Simulation summary

Rb2NaNF6 in Fm-3m by HSE06 → theoretical VBM–CBM gap 4.3 eV
triclinic Ge$_{4}$Zn$_{2}$O$_{4}$Br$_{3}$Cl in P1 by rev-vdW-DF2 → theoretical VBM–CBM gap 2.3 eV